Simulation summary

According to SevenNet-0 (machine-learned potential), a substitutional indium impurity at the tin site (InSn) in RhSn2 [I4/mcm] (substituted fraction x = 1/16) has a ΔE_sub of -0.03 eV. At the PET-OMAD-S (machine-learned potential) level, I substituting for Se in Pd5HgSe [P4/mmm] (1 in 4) shows a ΔE_sub of 1.46 eV. According to r2SCAN+D3(BJ), a substitutional arsenic impurity at the tellurium site (AsTe) (site 2 of 2) in WMoSe2Te2 [P-3m1] (substituted fraction x = 1/16) has a ΔE_sub of 0.66 eV. At the r2SCAN+SOC level, Si substituting for In (site 1 of 3) in In5Sn3 [P4/mmm] (1 in 20) (remark: doubtful: it includes the strain energy of another functional's geometry) shows a ΔE_sub of 1.22 eV. At the GGA-PBEsol level, Co substituting for Ni in RhNi2Zn3 [P4/mmm] (1 in 8) shows a ΔE_sub of 0.55 eV. At the optB88-vdW level, a substitutional lead impurity at the bismuth site (PbBi) in BiIn3Se6 [P2_1/m] (substituted fraction x = 1/4) (remark: doubtful: it includes the strain energy of another functional's geometry) shows a ΔE_sub of 0.41 eV. According to r²SCAN, a substitutional titanium impurity at the tantalum site (TiTa) (site 2 of 7) in Ta15Nb [Cmmm] (substituted fraction x = 1/45) has a ΔE_sub of 0.18 eV. At the SOGGA11 level, a substitutional phosphorus impurity at the nitrogen site (PN) in YZr4N4 [I4/m] (substituted fraction x = 1/16) (remark: doubtful: it includes the strain energy of another functional's geometry) shows a ΔE_sub of 2.08 eV. According to HSE, Se substituting for As (4-fold site) in KCd2Zn2As3 [R-3m] (1 in 12) (remark: doubtful) has a ΔE_sub of 0.08 eV. At the GGA-PBEsol level, a substitutional nickel impurity at the thallium site (NiTl) (site 1 of 2) in RbScTl2Cl6 [R3] (substituted fraction x = 1/6) shows a ΔE_sub of 2.53 eV. According to r²SCAN, a substitutional tin impurity at the bismuth site (SnBi) in a sheet of SiBiTe3 (substituted fraction x = 1/6) has a ΔE_sub of 0.33 eV. According to DFT-LDA, a substitutional aluminum impurity at the silicon site (AlSi) in Ag3SiTe4 [I-42m] (substituted fraction x = 1/5) (remark: doubtful: it includes the strain energy of another functional's geometry) has a ΔE_sub of -0.85 eV. According to MACE-MPA-0+D3(BJ) (machine-learned potential), a substitutional antimony impurity at the sulfur site (SbS) (site 1 of 3) in Cd2Zn4S3Se3 [P3m1] (substituted fraction x = 1/12) has a ΔE_sub of 2.12 eV. At the MACE-MPA-0 (machine-learned potential) level, a substitutional lead impurity at the indium site (PbIn) (site 1 of 4) in In4GaAl2N7 [Cm] (substituted fraction x = 1/8) shows a ΔE_sub of 1.69 eV. At the r²SCAN level, a substitutional ruthenium impurity at the cobalt site (RuCo) (next to 8 Co and 4 Fe) in FeCo2Ni2 [I4mm] (substituted fraction x = 1/18) shows a ΔE_sub of 0.66 eV. According to GGA-PBEsol, In substituting for Cd (site 1 of 5) in Cd5ZnSe6 [P1] (1 in 10) has a ΔE_sub of 0.82 eV. According to DFT-LDA, a substitutional germanium impurity at the arsenic site (GeAs) (site 2 of 5) in Ga2Al4As5Sb [Cm] (substituted fraction x = 1/15) (remark: doubtful: it includes the strain energy of another functional's geometry) has a ΔE_sub of 1.39 eV. According to GGA-PBEsol, a substitutional gallium impurity at the mercury site (GaHg) (next to 4 Te) in CdHg2STe2 [Imm2] (substituted fraction x = 1/10) has a ΔE_sub of 0.06 eV. At the BLYP level, a bromine substitutional (BrGe) (site 2 of 2) in 4H-germanium (substituted fraction x = 1/32) (remark: doubtful: it includes the strain energy of another functional's geometry) shows a ΔE_sub of 0.88 eV. At the vdW-DF2 level, a substitutional cadmium impurity at the indium site (CdIn) in InAl4P3Sb2 [R3m] (substituted fraction x = 1/4) shows a ΔE_sub of 0.27 eV. At the HSE level, Cl substituting for Se (next to 1 Cd and 3 Zn) in CdZnSe2 [C2] (1 in 18) (remark: doubtful: it includes the strain energy of another functional's geometry) shows a ΔE_sub of 1.12 eV. According to HSE, a substitutional gallium impurity at the cadmium site (GaCd) (site 4 of 4) in Cd4HgSeTe4 [Cm] (substituted fraction x = 1/12) (remark: doubtful: it includes the strain energy of another functional's geometry) has a ΔE_sub of 1.18 eV. According to GGA-PBEsol, a substitutional bismuth impurity at the lithium site (BiLi) in LiLa2FeO6 [R-3] (substituted fraction x = 1/4) (remark: not the ground state) has a ΔE_sub of 3.85 eV. At the GGA-PBEsol level, Cu substituting for Cd (site 2 of 2) in Be2Cd2Zn3S7 [Cm] (1 in 6) (remark: doubtful) shows a ΔE_sub of 1.30 eV.